[r2SCAN meta-GGA] ZnInGe [F-43m]: volume = 22.4 Å³ per atom